[MEAM (force field)] Pt2Mo-type VNi₂, +1% [001] uniaxial strain (remark: doubtful: it relaxed to a cell whose proportions differ from the given one's by over 8%): lowest zone-center optical phonon frequency (negative if imaginary) = 222.4 cm-1
[r2SCAN] MgCu₂SiS₄ [Pmn2₁], ε_biax = -3.6% in the (010) plane: lowest zone-center optical phonon frequency (negative if imaginary) = 55.16 cm-1, one-third of the trace of the high-frequency dielectric tensor = 6.139, long-wavelength index of refraction (isotropic average) = 2.478
[PBEsol] ScGe₂TaO₆ [Amm2]: lowest zone-center optical phonon frequency (negative if imaginary) = 81.83 cm-1, one-third of the trace of the high-frequency dielectric tensor = 5.357, isotropic average of the lattice thermal conductivity tensor at 300 K = 1.749 W m-1 K-1, average κ_L at 300 K (isotopically pure) = 1.752 W m-1 K-1, long-wavelength index of refraction (isotropic average) = 2.314
[HSE06] ZrRuSi₂ [R-3m]: lowest zone-center optical phonon frequency (negative if imaginary) = 137.9 cm-1
[BEEF-vdW] CuIn₂AsSe₂ [I-4m2], ε_biax = +3% in the (001) plane: lowest zone-center optical phonon frequency (negative if imaginary) = 43.69 cm-1
[PBEsol] SnSi₃ [Imm2], -1.6% [001] uniaxial strain: lowest zone-center optical phonon frequency (negative if imaginary) = 42.95 cm-1
[r2SCAN] Mo₃AlGa₂Sb₃ [Fmm2], ε_biax = -0.8% in the (100) plane: lowest zone-center optical phonon frequency (negative if imaginary) = 108.8 cm-1
[PBEsol] AcHgO₆I [P312], ε_biax = +2% in the (10-10) plane: lowest zone-center optical phonon frequency (negative if imaginary) = 15.37 cm-1, one-third of the trace of the high-frequency dielectric tensor = 4.245, long-wavelength index of refraction (isotropic average) = 2.060